Computed values

partially F-terminated AlN(0001) (three F to every four top Al atoms), surface F atom (bonded to Al, and to In of the adsorbate; 0.1 Å below the adsorbate-free surface's top heavy atom) beside intact adsorbed InMe3, θ = 1.00 nm⁻²
functional: PBEsol ΔSCF on r2SCAN+rVV10 geometries
remark: its lab check passed, but had no case like this; the slab has an unscreened polarization field; partly dissociated, with a bond stretched by over 18%; the slab's own field lowers the top's lines by roughly 0.55 eV against the substrate's; at best metastable, as a reacted form is lower; a bond of the surface opens
F 1s BE (vs. E_vac of the adsorbate-free surface, one-point calibration to experiment): 692.10 eV

α-cristobalite SiO2(101) with 4.9 single silanols per nm², band of the Si-O stretch of O bonded to Hf and Si (mixed with the Hf-O stretch of O bonded to Hf and Si; O-C stretch of CH3 bonded to O; one mode per cell) at the reacting site before the step O-Hf(OMe)3* + H2O → O-Hf(OH)(OMe)2* + MeOH (earlier: Hf(OMe)4 monomer binds at O-H and loses OMe as MeOH), 1.6 nm² cell
functional: PBEsol
remark: not checked against measurements
infrared intensity I_⊥ (per cell, field perpendicular to the surface plane): 410 km/mol

inward diffusion of F at the Si-terminated ZrSi2(021) surface, axes c < a < b, 1.6 F atoms/nm², from its most stable site up to 2.58 Å deep to that 2.58 to 5.16 Å deep
functional: BEEF-vdW + harmonic transition-state theory on rescaled rev-vdW-DF2 geometries and vibrations
remark: not checked against measurements; the saddle leads to a state with a displaced host atom
rate constant at 200 °C expressed as log₁₀(k/s⁻¹): 4.4
rate constant at 300 °C expressed as log₁₀(k/s⁻¹): 5.8
rate constant at 400 °C expressed as log₁₀(k/s⁻¹): 6.9

4H-silicon carbide, pair made of interstitial F and an As dopant on a Si site, 4H polytype, charge 0, on the Si site with 4 C at 1.88 to 1.89 Å, atom: As with 4 C at 1.93 to 1.95 Å, part of the defect
functional: PBEsol ΔSCF on r2SCAN geometries
remark: such values missed their lab check
As 3d XPS chemical shift vs. As on the Si site (q = +1): -0.40 eV